Formula, Space group, Case, Functional, Remark, Result
GeSi3, P-4m2, "In on Ge's site, an ordered alloy", r2SCAN meta-GGA, "may be far off, from a poor partition", Bader charge of the In atom in charge state 0 0.29 e; Bader charge of the In atom in charge state -1 0.26 e
anatase cell of 8 TiO₂ units with scandium replacing 2 of the titanium atoms and 2 Li in the interstices, -, "lowest-energy configuration found, relaxed to zero stress, space group C2/m, parent anatase axes with a ≤ b", DFT-LDA, not checked against measurements; functionals give different space groups, "unit cell parameter a 3.845 angstrom; unit-cell dimension b 3.872 angstrom; c-axis length 9.403 angstrom; volume per formula unit 35.01 Å³; largest deviation of α, β or γ from 90° 0.6 °"
CH₂CN adsorbed on Ni-terminated δ-Ni₂Si(100) (axes b < a < c), -, -, RPBE//rev-vdW-DF2, the same calculation in rev-vdW-DF2 missed its lab check, "formation energy referenced to gas-phase CH₄, NH₃ and H₂ 3.36 eV"
phosphosilicate glass with one P to eight Si (modelled as Si32P4O74), -, "one CH4 molecule, at one cell's bottleneck, centred 2.82 Å from the nearest atom of the undisturbed glass, closest contact H to O 2.44 Å, at the transition state", r2SCAN+rVV10, "the glass is a bond-switching model; bonds of the glass change; the gas only turns or shifts at the saddle; counted from a lower form of the glass; one of the path's saddles is unconfirmed, so the barrier may be too low", 7th highest harmonic vibrational wavenumber of the guest in the rigid glass 1350 cm-1; 8th highest harmonic vibrational wavenumber of the guest in the rigid glass 1330 cm-1; 9th highest harmonic vibrational wavenumber of the guest in the rigid glass 1330 cm-1; 10th highest harmonic vibrational wavenumber of the guest in the rigid glass 400 cm-1; 11th highest harmonic vibrational wavenumber of the guest in the rigid glass 360 cm-1; 12th highest harmonic vibrational wavenumber of the guest in the rigid glass 320 cm-1
cubic wolfram (W), Im-3m, "[001] step on the (110) surface, no reconstruction, monolayer-high, from the (210) vicinal surface with 6.7 Å wide terraces", r2SCAN+rVV10 on rescaled PBEsol geometries, this method missed its lab check, E_step per period along the step 1027 meV; formation energy per unit length of step edge 324.2 meV/Å
orthorhombic calcium monosilicide (CaSi), Cmcm, V(Ca), r2SCAN meta-GGA, this method missed its lab check on diffusion in compounds; uses lower magnetic states in which it wasn't relaxed, "defect formation energy (effective), E_f^eff, for the on-stoichiometry crystal at 300 °C 1.41 eV"
amorphous SiO₂ surface bearing 4.1 OH groups per nm², -, "reaction Ru(dmbd)(CO)3 → Ru(dmbd)(CO)2* + CO (Ru(dmbd)(CO)3 = tricarbonyl(2,3-dimethylbutadiene)ruthenium) at a full inhibitor layer of (dimethylamino)trimethylsilane (bound by SiMe3(NMe2) + H* → SiC3H9* + C2H7N; 2.8 per nm²), less one molecule per cell,, 1.45 nm² supercell", optB88-vdW//r2SCAN+rVV10, "not checked against measurements; from a constrained structure, not a true saddle; one patch of a glass that a learned potential made; the constraint may raise the top; the slab has a lower form; the true top may be higher", E_TS − E(separated reactants) 1.94 eV; ΔE‡ (from the adsorbed state) 2.80 eV
Ga₂O₃ with an amorphous structure, -, "O atom (bonded to 3 Ga; 2.24 Å from the defect) at an O vacancy holding one H (charge +1; as H on metal; the missing O was bonded to 4 Ga; nearest metals Ga at 1.8 Å, Ga at 2.1 Å, Ga at 2.2 Å, Ga at 2.3 Å and Ga at 3.4 Å)", LAK on r2SCAN geometries, such values missed their lab check; a learned potential made the glass, ¹⁷O quadrupolar coupling constant C_Q 5.30 MHz